* Zn replacing Hf near the interface of an amorphous HfO2 layer on amorphous InGa3Zn2O8, 1.3 Å into the amorphous HfO2 from interface 2, at a site bonded to 6 O: TASK (remark: one site in one model; shallow levels aren't counted) stable charge state at the VBM of amorphous InGa3Zn2O8 2 e, stable charge state at the CBM of amorphous InGa3Zn2O8 -2 e